Q: What does HSE06 on r2SCAN+rVV10 geometries give for an unsupported (010) nanosheet comprising 6 cationic layers of orthorhombic Pca21-HfO2 (polarization along c, HCl adsorbed on both sides, 1 per side per 26 Å² surface cell) (remark: not checked against measurements; the bare film is only metastable)?
A: The energy change from the bare film (per HCl taken up, negative if favorable) is -1.926 eV.

Task: estimate the PBEsol on r2SCAN+rVV10 geometries result for an unsupported (100) nanosheet comprising 8 cationic layers of t-Hf0.5Zr0.5O2 (P42/nmc) (Miller indices referred to a 3.6 × 3.6 × 5.2 Å cell, alternating Hf and Zr planes, 1 O replaced by NH per 37 Å² cell on each surface) (remark: not checked against measurements; the bare film is only metastable; it may have no barrier to the lower form; only metastable).
Answer: energy change from the bare film (per O replaced by NH, taking up NH3 and giving off H2O, negative if favorable) 0.721 eV